Crystal	Symmetry	Functional	Work function [eV]
orthorhombic zirconium ruthenium oxide Zr3RuO(001) surface	Cmcm, orthorhombic	r2SCAN meta-GGA	3.30
monoclinic scandium oxide Sc6O5(10-1) surface	C2/m, monoclinic	r2SCAN meta-GGA	2.46
NaTl-type ZnLi(110) surface	Fd-3m, cubic	DFT (PBEsol)	3.82
orthorhombic zirconium copper germanide Zr2CuGe4(041) surface	Cmcm, orthorhombic	r2SCAN meta-GGA	4.79